First-principles data

| formula | symmetry | functional | remark | net magnetic moment [μB per atom] |
|---|---|---|---|---|
| Ir₂LiTe₄ | P-3m1, No. 164 | r2SCAN+rVV10 | - | 0.0 |
| SrUO4 | Cmmm | r2SCAN | - | 0.0 |
| A15 Mo₃Pt | Pm-3n, No. 223 | r2SCAN | - | 0.0 |
| Zn5Sb2Te4 | P42/mnm | r2SCAN+rVV10 | - | 0.0 |
| NaZr4N6 | Cmcm | r2SCAN | - | 0.0 |
| PbLu15Ti16O56 | Cm | r2SCAN | - | 0.0 |
| Nb3Ag | C2/m | r2SCAN | - | 0.0 |
| AlRuSc₂ | Fm-3m, No. 225 | r2SCAN | - | 0.0 |
| Er₂O₅Si | P2₁/c, No. 14 | r2SCAN | 4f moments left out | 0.0 |
| CsCuPo₃Th | Cmcm, No. 63 | r2SCAN+rVV10 | - | 0.0 |
| O₅Pm₄Se | P-3m1, No. 164 | r2SCAN | 4f moments left out | 0.0 |
| CCuNS | P6₃mc, No. 186 | r2SCAN | - | 0.0 |